| Formula | Symmetry | Case | Theory | Remark | Result |
|---|---|---|---|---|---|
| GeI₃ + Br channel of gas-phase GeBrI₃ dissociation | - | - | CCSD(T)//ωB97X-D3(BJ) | not checked against measurements | bond cleavage energy at 0 K 2.92 eV |
| vacancy of P beside a vacancy of P in the same plane in free-standing monolayer phosphorene | - | - | r2SCAN+rVV10 | depends on the cell's size; not checked against measurements | formation energy when neutral (from black P) 1.45 eV; formation energy when neutral (with P from the monolayer itself) 1.63 eV |
| Pb₂ZrTiO₆ | R3m | C atom occupying an O lattice site (C_O), 9b site, nearest neighbors 1 Zr + 1 Ti + 1 Pb, mean bond length 2.19 Å, elemental reservoirs with Δμ = 0 | HSE | not checked against measurements | charge-state +4 formation energy (EF at the VB maximum) -2.29 eV; charge-state -2 formation energy (EF at the VB maximum) 11.68 eV |
| perovskite SrHfO₃ supercell of 8 formula units with 1 Hf replaced by Ca and 1 O removed | - | minimum-energy configuration among those sampled, fully optimized, P1 symmetry, a ≤ b ≤ c in pseudocubic notation | GGA-PBEsol | the same calculation in r2SCAN+rVV10 missed its lab check; the cell is polar, so this may be a frozen ferroelectric's response | a-axis soft-mode frequency 41 cm^-1; soft TO mode frequency for E ∥ b 53 cm^-1; soft-mode frequency (E ∥ c) 194 cm^-1; soft-mode fraction of the ionic dielectric constant along a 0.27; soft-mode fraction of the ionic dielectric constant along b 0.09; Δε_soft/ε_ion along c 0.11 |
| Ru_i in amorphous Si₂N₂O | - | charge state 0, averaged over the lowest-energy site in each cell | r²SCAN | this method missed its lab check; a learned potential made the glass; the guest binds to a flaw of the glass in some cells | distance from Ru to its nearest neighbor 2.02 Å |
| gas-phase reaction Al(NEt2)3 → AlH(NEt2)2 + EtN=CHMe | - | - | CCSD(T)//PBE0-D3(BJ) | not checked against measurements | reaction enthalpy at 298 K 142.2 kJ/mol |
| Co | P6₃/mmc | (0001) cleavage through a layer of substitutional Cu on Co sites, 1 Cu per 4 primitive in-plane unit cells (planar density 4.78 × 10¹⁴ cm⁻²), electrically neutral cell, fracture plane between layers initially 1.98 Å apart | GGA-PBEsol | - | rigid-body separation energy E_sep at a crack opening of 0.25 Å 0.421 J/m²; rigid-body separation energy E_sep at a crack opening of 0.45 Å 1.058 J/m²; rigid-body separation energy E_sep at a crack opening of 0.53 Å 1.335 J/m²; rigid-body separation energy E_sep at a crack opening of 0.65 Å 1.748 J/m²; rigid-body separation energy E_sep at a crack opening of 0.9 Å 2.540 J/m²; rigid-body separation energy E_sep at a crack opening of 1.4 Å 3.681 J/m² |
| reaction Ir(EtCp)(chd)(g) + 13 (CH3)2NNH2(g) → Ir(s) + 13 CH3NCH2(g) + 13 HCN(g) + 43/2 H2(g) | - | chd: 1,3-cyclohexadiene | ωB97M-V with measured sublimation enthalpies | this method missed its lab check | ΔH(298 K) of reaction 18.06 eV |
| reaction Ta(N(CH3)2)* + H* → Ta* + HN(CH3)2* on Al-terminated Al3Ta(110) | - | - | r2SCAN+rVV10//rev-vdW-DF2 | the same calculation in rev-vdW-DF2 missed its lab check; the saddle is only one stage's, and another may be higher; DFT didn't follow the whole path | E_act vs. separately adsorbed reactants 1.23 eV |
| NH₂ adsorbed on Mo(110) with a precoverage of 1.7 (CH₃)₃CN nm⁻² | - | simulation cell of 1.75 nm² in the surface plane | rev-vdW-DF2 | this method missed its lab check on clean surfaces; the clean surface's cell may differ in width | E_ads − E_ads(clean surface), positive if weaker -0.01 eV |
| the gas-phase reaction AuMe3(C2Me2) → AuMe3 + butyne | - | C2Me2: 2-butyne, butyne: 2-butyne | a collision-limit estimate on PBE0-D3(BJ) | not checked against measurements | upper limit of log10 k∞ (k∞ in s⁻¹) at 200 °C 9.1; upper limit of log10 k∞ (k∞ in s⁻¹) at 300 °C 10.6; upper limit of log10 k∞ (k∞ in s⁻¹) at 400 °C 11.7 |
| Si vacancy near the interface of SiO2 on Si(001) under 1.5% biaxial tension | - | 2.1 Å deep on the Si side of interface 1, 4 Si bonds at the site | TASK | one site in one model; the defect moves or rebonds away from this site; includes a wider rearrangement of the stack; a lower state of another sort isn't counted; the same calculation in HSE06 missed its lab check | Hubbard U of the defect level, U_eff, with q = 0 as the middle charge state 0.70 eV; Hubbard U of the defect level, U_eff, with q = -1 as the middle charge state 0.47 eV |
| monoclinic Ga₂O₃ | - | Be atom occupying a Ga lattice site paired with H at an interstitial site (Be_Ga–Hᵢ), charge 0, at a 4-fold site of Ga, Cs symmetry, local vibrational mode: the 2nd highest of 3, a bend or wag of H across its bond to O | PBEsol at r2SCAN's lattice | - | harmonic wavenumber 932 cm^-1 |
| HCOO on W(110) | - | simulation cell of 1.14 nm² in the surface plane | r2SCAN+rVV10//rev-vdW-DF2 | lies above a mixture of thinner and denser layers in rev-vdW-DF2 | mean energy of formation per adspecies at a surface density of 2.6 nm⁻², relative to H₂O(g), CH₄(g) and H₂(g) -0.21 eV; mean energy of formation per adspecies at a surface density of 3.5 nm⁻², relative to H₂O(g), CH₄(g) and H₂(g) -0.05 eV; mean energy of formation per adspecies at a surface density of 5.3 nm⁻², relative to H₂O(g), CH₄(g) and H₂(g) -0.13 eV |
| anatase TiO₂ co-doped with 1 Al and 1 P on Ti sites per 16 formula units | - | lowest-energy arrangement identified, zero stress, space group P1, ideal anatase setting with a ≤ b, monodomain, clamped (constant-strain) response at 0 K | DFT-LDA | the same calculation in r2SCAN+rVV10 missed its lab check; the cell is polar, so this may be a frozen ferroelectric's response; one mode may be slightly unstable | dielectric constant along b between fields of ±1 MV/cm 39.1; induced polarization along b at 1 MV/cm (stiffer sense) 3.37 μC/cm²; dielectric energy density at 1 MV/cm applied in the less easily polarised sense of the b axis 1.68 J/cm³; P_ind along b at 1 MV/cm (softer field polarity) 3.39 μC/cm²; charged energy density for a b-axis field of 1 MV/cm with the dielectrically softer polarity 1.69 J/cm³ |
| gaseous TaMeCl3 | - | name: trichloro(methyl)tantalum | ωB97X-D3(BJ) | - | ZPVE 1.051 eV; ω_min (harmonic) 78 cm^-1; highest harmonic vibrational frequency 3124 cm^-1 |
| amorphous In-Ga-Zn oxide (In:Ga:Zn = 3:1:1) | - | O atom (bonded to 4 In; 3.12 Å from the defect) at an O vacancy holding two H (charge 0; as two H on metals; the missing O was bonded to 3 In; nearest metals In at 2.0 Å, In at 2.2 Å, In at 2.5 Å, Zn at 2.6 Å and In at 3.6 Å) | r²SCAN | not checked against measurements; a learned potential made the glass; with the core hole its sign may differ | initial-state O 1s core-level binding energy shift relative to the O average in the defect-free film 0.13 eV; change in the atom's initial-state O 1s binding energy on introducing the defect -0.11 eV |
| gaseous Mo(O)H | - | name: hydridooxomolybdenum | binary-encounter-Bethe (BEB) theory on Hartree-Fock orbitals with an ωB97M-V threshold | not checked against measurements; Hartree-Fock's electronic state may differ from DFT's | total electron-impact ionization cross section at 70 eV 6.54 Å²; total electron-impact ionization cross section at 100 eV 6.43 Å²; total electron-impact ionization cross section at 200 eV 5.26 Å²; total electron-impact ionization cross section at 500 eV 3.18 Å²; total electron-impact ionization cross section at 1000 eV 1.95 Å² |
| the aqueous cleavage of the Si-O bond of SiF3-OSi(OH)2F (a cluster model of SiO2) by HF with H3O⁺ | - | 3 further explicit waters, etchant at 1 mol/L, its parts already together, associative path | ωB97M-V/SMD//B3LYP-D4 | this method missed its lab check; in ωB97M-V/SMD it lies below a neighboring minimum, so is no barrier from that side | Gibbs free energy of TS3 (H transfer) relative to the separated reactants at 25 °C 17.6 kJ/mol; relative Gibbs energy of TS4 (Si-O bond breaking, 25 °C, separated reactants set to zero) 29.2 kJ/mol |
| amorphous indium-gallium oxide (1:2 In:Ga) | - | O vacancy (charge +1; the missing O was bonded to 2 In and 1 Ga; nearest metals Ga at 1.9 Å, In at 2.1 Å, In at 2.4 Å, Ga at 3.0 Å and Ga at 3.4 Å) | r²SCAN | not checked against measurements; a learned potential made the glass; this form is never the stable one in HSE06 | overall ESR hyperfine broadening from In, Ga and H nuclei (standard deviation σ) 204.3 mT; rms width of the whole ESR spectrum from In, Ga and H hyperfine coupling with the dominant nucleus omitted 41.4 mT; normalized participation ratio of the spin density (~180-atom cell) 0.052 |
| amorphous indium-gallium oxide (1:1 In:Ga) | - | O atom (bonded to 4 In at 2.12 to 2.30 Å), defect-free quenched configuration #3 | HSE06 on r2SCAN geometries | such values missed their lab check; a learned potential made the glass | C_Q (e²qQ/h) of ¹⁷O 1.56 MHz |
| amorphous In-Ga-Zn oxide (In:Ga:Zn = 2:1:1) | - | O atom (bonded to 1 In and 2 Ga at 1.82 to 2.20 Å), defect-free, quenched sample 4 | r²SCAN | such values missed their lab check; a learned potential made the glass; the sign means little, as η is near 1 | C_Q (e²qQ/h) of ¹⁷O 4.61 MHz; asymmetry ηQ of the quadrupole coupling tensor 0.95 |
| C-type Sc₂O₃ | - | B atom occupying an O lattice site (B_O) | DD-RSH-CAM | an unsure finite-size correction | emission linewidth at 300 K for hole capture by the +4 charge state 0.71 eV |
| a-SiOC (9 at.% C, H-free, Si₄₂C₁₀O₆₄ supercell) | - | one H2 molecule, at one cell's lowest site, centred 3 Å from the nearest atom of the undisturbed glass, closest contacts H to O 2.71 Å and H to O 2.94 Å | rev-vdW-DF2 on r2SCAN+rVV10 geometries | not checked against measurements; the glass is a bond-switching model | insertion energy (from the gas phase, negative when bound) -0.13 eV |